First-principles data

At the MACE-MPA-0 (machine-learned potential) level, hexagonal MoN (#186) shows a minimum optical phonon frequency ω<sub>min</sub> at the Γ point (imaginary modes negative) of 86.05 cm⁻¹.
According to GGA-PBEsol, trigonal Te (P3121) (-0.75% uniaxial strain along [11-20]) has a minimum optical phonon frequency ω<sub>min</sub> at the Γ point (imaginary modes negative) of 79.30 cm⁻¹.
According to GGA-PBE, cristobalite-type AsBO<sub>4</sub> has a minimum optical phonon frequency ω<sub>min</sub> at the Γ point (imaginary modes negative) of 198.1 cm⁻¹.
According to PET-OMAD-S (machine-learned potential), rhombohedral Be<sub>4</sub>CdS<sub>5</sub> (#160) has a minimum optical phonon frequency ω<sub>min</sub> at the Γ point (imaginary modes negative) of 49.60 cm⁻¹.
At the GGA-PBE level, rhombohedral Na<sub>2</sub>NbO<sub>6</sub>Ta (#146) (+1.5% (0001) biaxial strain, out-of-plane dimension fixed) shows a minimum optical phonon frequency ω<sub>min</sub> at the Γ point (imaginary modes negative) of 133.2 cm⁻¹.
According to PET-OMat-S+D3(BJ) (machine-learned potential), rhombohedral Sb<sub>2</sub>Te<sub>3</sub> (#166) (biaxial ε<sub>∥</sub> = +2%, (0001) plane) has a minimum optical phonon frequency ω<sub>min</sub> at the Γ point (imaginary modes negative) of 51.99 cm⁻¹.
According to PET-OMat-S (machine-learned potential), In4NPAs2 (P-42m) has a minimum optical phonon frequency ω<sub>min</sub> at the Γ point (imaginary modes negative) of 57.95 cm⁻¹.
At the SevenNet-0 (machine-learned potential) level, hexagonal CuKO (#194) shows a minimum optical phonon frequency ω<sub>min</sub> at the Γ point (imaginary modes negative) of -34.04 cm⁻¹.